First-principles data

ωB97M-V without VV10//ωB97X-D3(BJ) predicts that gaseous Hf(OMe)4(NCMe) (name: (acetonitrile)tetramethoxohafnium) (remark: not checked against measurements) has a mean static electronic polarizability ⟨α⟩ of 21.2 Å^3. ωB97M-V without VV10//ωB97X-D3(BJ) predicts that gaseous RhO3 (name: rhodium trioxide) (remark: not checked against measurements; spin-contaminated) has a mean static electronic polarizability ⟨α⟩ of 6.89 Å^3. ωB97M-V without VV10//ωB97X-D3(BJ) predicts that gaseous GeH2Me2 (name: dimethylgermane) (remark: not checked against measurements) has a mean static electronic polarizability ⟨α⟩ of 8.81 Å^3. ωB97M-V without VV10//ωB97X-D3(BJ) gives gaseous Fe(acac) (name: (acetylacetonato)iron) (remark: not checked against measurements; a ground state's spin is unsure) a mean static electronic polarizability ⟨α⟩ of 17.3 Å^3. ωB97M-V without VV10//ωB97X-D3(BJ) gives gaseous FeI(CO)2 (name: dicarbonyliodoiron) (remark: not checked against measurements) a mean static electronic polarizability ⟨α⟩ of 15.1 Å^3. ωB97M-V without VV10//ωB97X-D3(BJ) predicts that gaseous GaO2 (name: gallium dioxide) (remark: not checked against measurements) has a mean static electronic polarizability ⟨α⟩ of 5.45 Å^3. ωB97M-V without VV10//ωB97X-D3(BJ) gives gaseous Rh(OAc)3 (name: tris(acetato)rhodium) (remark: not checked against measurements) a mean static electronic polarizability ⟨α⟩ of 19.0 Å^3. ωB97M-V without VV10//ωB97X-D3(BJ) gives gaseous Rh(MeCp)(C2H4)2 (name: bis(ethylene)(methylcyclopentadienyl)rhodium) (remark: not checked against measurements) a mean static electronic polarizability ⟨α⟩ of 22.1 Å^3. ωB97M-V without VV10//ωB97X-D3(BJ) predicts that gaseous Nb(O)Me3 (name: trimethyloxoniobium) (remark: not checked against measurements) has a mean static electronic polarizability ⟨α⟩ of 12.9 Å^3. ωB97M-V without VV10//ωB97X-D3(BJ) predicts that gaseous Ge(OEt) (name: ethoxogermanium) (remark: not checked against measurements) has a mean static electronic polarizability ⟨α⟩ of 10.3 Å^3. ωB97M-V without VV10//ωB97X-D3(BJ) gives gaseous Zr(OEt)3 (name: triethoxozirconium) (remark: not checked against measurements) a mean static electronic polarizability ⟨α⟩ of 21.8 Å^3. ωB97M-V without VV10//ωB97X-D3(BJ) predicts that gaseous PH(CF3) (name: hydrido(trifluoromethyl)phosphorus) (remark: not checked against measurements) has a mean static electronic polarizability ⟨α⟩ of 6.31 Å^3. ωB97M-V without VV10//ωB97X-D3(BJ) gives gaseous RuCp(CO) (name: carbonyl(cyclopentadienyl)ruthenium) (remark: not checked against measurements) a mean static electronic polarizability ⟨α⟩ of 15.6 Å^3. ωB97M-V without VV10//ωB97X-D3(BJ) predicts that gaseous SOF3 (name: trifluorooxosulfur) (remark: not checked against measurements) has a mean static electronic polarizability ⟨α⟩ of 4.62 Å^3. ωB97M-V without VV10//ωB97X-D3(BJ) gives gaseous InCl(OMe) (name: chloro(methoxo)indium) (remark: not checked against measurements) a mean static electronic polarizability ⟨α⟩ of 11.5 Å^3. ωB97M-V without VV10//ωB97X-D3(BJ) predicts that gaseous SO2F (name: fluorodioxosulfur) (remark: not checked against measurements) has a mean static electronic polarizability ⟨α⟩ of 4.32 Å^3. ωB97M-V without VV10//ωB97X-D3(BJ) gives gaseous ZrFCl3 (name: trichlorofluorozirconium) (remark: not checked against measurements) a mean static electronic polarizability ⟨α⟩ of 12.0 Å^3. ωB97M-V without VV10//ωB97X-D3(BJ) predicts that gaseous AlMe(NMe2)2 (name: bis(dimethylamido)(methyl)aluminium) (remark: not checked against measurements) has a mean static electronic polarizability ⟨α⟩ of 16.1 Å^3. ωB97M-V without VV10//ωB97X-D3(BJ) gives gaseous GaEtCl (name: chloro(ethyl)gallium) (remark: not checked against measurements) a mean static electronic polarizability ⟨α⟩ of 11.3 Å^3. ωB97M-V without VV10//ωB97X-D3(BJ) predicts that gaseous SnMe3(OH) (name: hydroxotrimethyltin) (remark: not checked against measurements) has a mean static electronic polarizability ⟨α⟩ of 12.3 Å^3. ωB97M-V without VV10//ωB97X-D3(BJ) gives gaseous AlMe2(NSi2H6) (name: (disilylamido)dimethylaluminium) (remark: not checked against measurements) a mean static electronic polarizability ⟨α⟩ of 16.3 Å^3. ωB97M-V without VV10//ωB97X-D3(BJ) predicts that gaseous TaCl4(OCH2CF3) (name: tetrachloro(2,2,2-trifluoroethoxo)tantalum) (remark: not checked against measurements) has a mean static electronic polarizability ⟨α⟩ of 19.7 Å^3. ωB97M-V without VV10//ωB97X-D3(BJ) gives gaseous ZrF4(thf) (name: tetrafluoro(tetrahydrofuran)zirconium) (remark: not checked against measurements) a mean static electronic polarizability ⟨α⟩ of 12.8 Å^3. ωB97M-V without VV10//ωB97X-D3(BJ) gives gaseous Ti(NMe2)(OH)2 (name: (dimethylamido)dihydroxotitanium) (remark: not checked against measurements) a mean static electronic polarizability ⟨α⟩ of 12.3 Å^3.